DFT results

## YSe2 (space group Immm)
WC results
computed band gap: 0.2 eV

## B6Sb (space group R-3m), on the lattice of B6As
optB88-vdW results
computed band gap: 2.5 eV

## ZrCrSb (space group Pnma), +1.6% uniaxial strain along [010]
HSE06 results
computed band gap: 0.0 eV

## cubic Nb7Ru (space group #229)
r²SCAN+SOC results
computed band gap: 0.0 eV

## orthorhombic Zn3Sn5 (space group #47)
r²SCAN+rVV10 results
computed band gap: 0.0 eV

## ZrWS3Se (space group Pm)
r²SCAN+rVV10 results
computed band gap: 0.0 eV

## rhombohedral GaCoF6 (space group #148), at the lattice parameters of CrCoF6
PBEsol results
computed band gap: 0.0 eV

## hexagonal MoPt5 (space group #189)
r2SCAN results
computed band gap: 0.0 eV

## SiGe3 (space group P3m1)
HSEsol results
computed band gap: 0.7 eV

## tetragonal Hf4FeZn3 (space group #123), AFM stacking of FM (100) layers
PBEsol results
computed band gap: 0.0 eV

## InSc3N4 (space group R3m), +3.6% biaxial strain in the (0001) plane, other dimensions held
evGW0@r²SCAN results
computed band gap: 2.3 eV

## orthorhombic Ag2CdSiSe2Te2 (space group #42), +1% (001) biaxial strain
r2SCAN results
computed band gap: 0.4 eV

## orthorhombic SiSSe (space group #46)
MGGAC results
computed band gap: 3.1 eV

## tetragonal Fr2NiH4 (space group #139)
r2SCAN results
computed band gap: 1.1 eV

## tetragonal pentaerythritol (C5H12O4), pressure: 4 GPa
PBEsol+D3(BJ) results
computed band gap: 5.1 eV

## MgHf2Pt4Zn (space group R-3m), +1.2% uniaxial strain along [0001]
vdW-DF-cx results
computed band gap: 0.0 eV